Simulation summary

| crystal | space group | system | method | remark | result |
|---|---|---|---|---|---|
| α-quartz silicon dioxide | P3₂21 | interstitial carbon atom, charge +1, spin 1/2, about C1 symmetry, nucleus: O with 2 Si at 1.58 to 1.63 Å, 3.67 Å from the atom with the most spin | HSE06 | a lower, rearranged state exists | isotropic part of the ¹⁷O hyperfine tensor -13.6 MHz; anisotropic part b of the ¹⁷O hyperfine interaction (A∥ = a_iso + 2b) -3.31 MHz; ¹⁷O NQCC -4.80 MHz; nuclear quadrupole coupling asymmetry η 0.24; spin density integrated over the atom's Voronoi cell 0.017 electrons; site-projected net spin of s character (PAW sphere) 0.002 electrons |
| H/Si(100)-(2×1) with H-Si-Si-H dimers | - | etch step (*O)(*Si)(*SiH)SiF + HF(g) + H2O(g) → (*Si)(*SiH)SiF2···*OH + H2O(g) (HF adding across the Si-O back bond, with H2O as the proton's relay; O inserted in one of its back bonds), 1.18 nm² supercell | r2SCAN+rVV10 | - | length of the newly formed Si–F bond in the product 1.67 Å; length of the newly formed O–H bond in the product 0.98 Å |
| HF/fluorinated In₂O₃(111) (bixbyite, 3.4 HF per nm² adsorbed on a surface with 3.4 bridging F per nm²) | - | reaction HF(g) → HF(surface, split or whole), surface unit cell of 1.78 nm² | RPBE//r2SCAN+rVV10 | not checked against measurements; a rebuilt layer, which a real surface needn't reach | mean reaction energy between zero coverage and this coverage -0.64 eV; average reaction energy from 2.3 per nm² to this coverage -0.74 eV |
| 3C-SiC | F-43m | Sn on C's site | DD-RSH-CAM | - | emission linewidth at 300 K for electron capture by the +1 charge state 0.43 eV |
| Si in place of Hf at the 180° domain wall on (110) in polar orthorhombic (Pca21) HfO2 | - | with the tetragonal pattern reversed and the polar layers in register, charge 0, defect at (0, 0, 0) of the non-polar parent's cell, one defect per 73 Å² of wall | r2SCAN+rVV10 | - | shortest bond length of Si at its most favourable position at the domain wall 1.70 Å; Bader charge on Si at the lowest-energy domain-wall site 3.29 e; smallest Si bond length, lower-energy domain 1.74 Å; Bader charge on Si in the energetically favored domain 3.28 e |
| Cu2O(100) with 5.6 bridging OH per nm² (a model of copper's native oxide) | - | reaction O-H* + Ru(tmm)(CO)3 → O-Ru(CO)3(tmm·H)* (Ru(tmm)(CO)3 = tricarbonyl(trimethylenemethane)ruthenium) at a full inhibitor layer of (dimethylamino)trimethylsilane (bound by SiMe3(NMe2) + H* → SiC3H9* + C2H7N; 2.8 per nm²), less one molecule per cell,, 1.43 nm² cell, gas at 10 Pa | transition-state theory on HSE06-D3(BJ)//r2SCAN+rVV10 | not checked against measurements; with estimated vibrations | Arrhenius parameter Ea for the rate constant from the adsorbed state at 250 °C 1.44 eV; log10 k_fwd (k_fwd in s⁻¹, adsorbed reactant) at 250 °C -1.0; log10 of the reverse rate constant in s⁻¹ at 250 °C 8.0; log10 of the forward rate per site in s⁻¹ at 250 °C, ignoring the reverse reaction -7.6 |
| one Ga atom on a substrate-free 1H-WSe₂ single layer with an isolated Se vacancy in the upper atomic plane of Se | - | at the first-order saddle point of the penetration path | r2SCAN+rVV10 | - | z − z_mid, with z_mid the mid-plane of the sheet -0.61 Å; electrons lost by Ga according to Bader charge analysis 0.25 e; μ_Ga (Hirshfeld) 0.03 μB; net spin magnetization 1 μB; minimum Ga–Se separation 2.24 Å; minimum Ga–W separation 2.29 Å |
| free pair of neutral bromine and rubidium atoms | - | lab energies for Br on stationary Rb, classical scattering off the repulsive wall of the lowest electronic state found | scalar-relativistic r2SCAN | not checked against measurements | stopping cross section due to elastic nuclear collisions at 193 eV 477 eV Å²; stopping cross section due to elastic nuclear collisions at 580 eV 842 eV Å²; stopping cross section due to elastic nuclear collisions at 1935 eV 1450 eV Å²; stopping cross section due to elastic nuclear collisions at 5805 eV 2280 eV Å² |
| gas-phase dissociative ionization e⁻ + W(CO)5(CNMe) → W(CO)5⁺ + CNMe + 2 e⁻ | - | CNMe: methyl isocyanide | PBE0-D3(BJ)//ωB97X-D3(BJ) | not checked against measurements | 0 K thermochemical limit for the reaction 10.62 eV |
| tetragonal KNbO₃(001) thin film (space group P4mm) with silver (001) top and bottom electrodes shorted together | - | 17 cation planes thick, ending in NbO2, fcc Ag strained to fit the film, abrupt single-domain model, polarity named as it started, planes counted from the interface that the polarization points away from | r2SCAN+rVV10 | not checked against measurements; the film lost most of its polarization as it relaxed | Fermi-level density of states of cation layer 7 0.55 per eV per cation; Fermi-level density of states of cation layer 8 0.0091 per eV per cation; Fermi-level density of states of cation layer 9 0.88 per eV per cation; Fermi-level density of states of cation layer 10 0.013 per eV per cation; Fermi-level density of states of cation layer 11 0.99 per eV per cation; Fermi-level density of states of cation layer 12 0.011 per eV per cation |
| HfIr3 | Pm-3m | r2SCAN structure | r2SCAN + Boltzmann transport with a constant mean free path | this method missed its lab check | apparent carrier concentration from the magnitude of the mean Hall coefficient at 295 K 3.51 ×10²² cm⁻³; 295 K Hall mobility per nm of MFP 2.11 cm2/V·s |
| TiN (titanium mononitride) | Fm3̄m | Ru on Ti's site at the top of the slip by 1/2[1-10] on (110) | r2SCAN | - | Q_Bader(Ru), site nearest the fault plane 0.59 e; nearest-neighbour distance of Ru at the site closest to the fault plane 2.066 Å; Bader charge of Ru far from the fault 0.99 e; shortest bond length of Ru in the bulk-like region away from the fault 2.149 Å; relaxation volume far from the fault 0.7 Å3 |
| SF₄ on clean α-Al₂O₃(0001) | - | non-dissociative adsorption, θ = 0.73 nm⁻² | r2SCAN+rVV10 | partly dissociated, with a bond stretched by over 18%; at best metastable, as a reacted form is lower in r2SCAN+rVV10 | distortion energy of the surface on adsorption 0.89 eV; adsorbate distortion energy 1.38 eV; interaction energy of the deformed adsorbate and surface -4.25 eV; Ec^nl contribution to E_ads -0.31 eV; change in zero-point energy upon adsorption 0.03 eV; highest harmonic wavenumber of the adsorbate 862 cm⁻¹ |
| beta-trisilicon tetranitride | - | interstitial tantalum atom, charge 0, spin 1/2, about S6 symmetry, nucleus: Si with 4 N at 1.73 to 1.75 Å, 3.48 Å from the atom with the most spin, mean of 6 alike | HSE06 | the isotropic part lacks core polarization | weakest principal silicon-29 hyperfine coupling 0.10 MHz; intermediate-magnitude principal value of the ²⁹Si hyperfine tensor -0.40 MHz; ²⁹Si A-tensor eigenvalue of greatest magnitude -1.22 MHz |
| amorphous In-Ga-Zn-O (In:Ga:Zn = 2:1:1) | - | O atom (bonded to 1 In and 2 Ga at 1.82 to 2.11 Å), quenched structure 3, no defects | HSE06 on r2SCAN geometries | such values missed their lab check; a learned potential made the glass | C_Q(¹⁷O) 3.59 MHz |
| gas-phase dissociative electron attachment e⁻ + Zr(NH2)2(NMe2) → Zr(NH2)2⁻ + NMe2 | - | - | B2GP-PLYP-D3(BJ)//ωB97X-D3(BJ) | not checked against measurements; spin-contaminated | 0 K thermochemical limit for the reaction 3.64 eV |
| shorted thin-film capacitor of wurtzite-structured AlN(0001) with Ti-terminated TiN(111) as top and bottom electrodes | - | 10 cation planes thick, rock-salt TiN strained to fit the film, abrupt single-domain model, at the interface that the polarization points away from | r2SCAN+rVV10 | not checked against measurements | areal number density of film N to electrode Ti contacts 12.0 per nm²; shortest distance from a film nitrogen atom to an electrode titanium atom 2.03 Å; average N–Ti contact length (N in the film, Ti in the electrode) 2.03 Å; areal number density of film Al to electrode Ti contacts 36.0 per nm²; shortest distance from a film aluminum atom to an electrode titanium atom 3.17 Å; average Al–Ti contact length (Al in the film, Ti in the electrode) 3.17 Å |
| amorphous In-Ga-Zn-O (In:Ga:Zn = 3:1:1) | - | In atom (bonded to 5 O and 1 H; to 6 O without the defect; 1.91 Å from the defect) at an O vacancy holding one H (charge -1; as H on metal; the missing O was bonded to 2 In and 1 Zn; nearest metals In at 1.6 Å, In at 2.1 Å, In at 2.2 Å, Zn at 2.6 Å and Zn at 3.1 Å) | r2SCAN | such values missed their lab check, which had only other elements; a learned potential made the glass; it may ionize in a larger cell; metals trap two of the electrons, and in HSE06 such forms are almost never as stable as charge +1 | ¹¹⁵In quadrupolar coupling constant C_Q 285 MHz; asymmetry parameter of the nuclear quadrupole interaction 0.35 |
| the aqueous cleavage of the Si-H bond of Si(SiH3)(NH2)(OH)-H (a cluster model of silicon with nitrogen) by F⁻ | - | 3 further explicit waters, etchant at 1 mol/L, associative path | r2SCAN-D4/SMD//B3LYP-D4 | this method missed its lab check | Gibbs free energy barrier at 25 °C (largest rise from the reactants or any preceding minimum) 67.6 kJ mol⁻¹; log10(k_Eyring/s⁻¹) per bond at 25 °C with 1 mol/L etchant 0.9 |
| gas-phase reaction Sr(dmp)2 → Sr(dmp) + dmp | - | dmp: 3-dimethylaminopropyl | PBE0-D3(BJ) | not checked against measurements | BDE_298 230.7 kJ mol⁻¹; reaction entropy ΔSr (298 K, 1 bar) 202 J/(mol K) |
| splitting of surface-bound Si(CH₃)₃(N(CH₃)₂) into surface-bound Si(CH₃)₃ and N(CH₃)₂ fragments on the (110) face of tungsten | - | - | harmonic transition-state theory on RPBE//rev-vdW-DF2 | only an estimate, as no saddle converged; the reactant is unbound in this method, so this means little | log10 kf(200 °C) in s⁻¹ 2.2; log10 kf(300 °C) in s⁻¹ 4.0; log10 kf(400 °C) in s⁻¹ 5.2 |
| one Mn atom on a suspended graphene membrane with a four-atom pore made by removing one C and the three atoms bonded to it | - | at its final position after adsorption | r2SCAN+rVV10 | this method missed its lab check | atom-to-midplane distance of the sheet 0.00 Å |
| cerium-doped tetragonal-phase ZrO₂ (P42/nmc), doping level 6.25% of cation sites | - | epitaxial constraint: polar phase (111), biaxial strain -3%, orientation of lowest energy for this phase, 1 SQS, Zr₃₀Ce₂O₆₄ | PBEsol | not checked against measurements; the tetragonal cell is distorted, and is tetragonal only on average | shortest pseudocubic lattice parameter 5.135 Å; intermediate pseudocubic lattice parameter 5.151 Å; longest pseudocubic lattice constant 5.309 Å |
| gaseous Ir(MeCp)(CO)2 | - | name: dicarbonyl(methylcyclopentadienyl)iridium | ωB97M-V//ωB97X-D3(BJ) | not checked against measurements | vertical IP 7.54 eV; AIE 7.17 eV; electron affinity E(optimized neutral) − E(optimized anion) 0.07 eV; anion VDE 1.17 eV |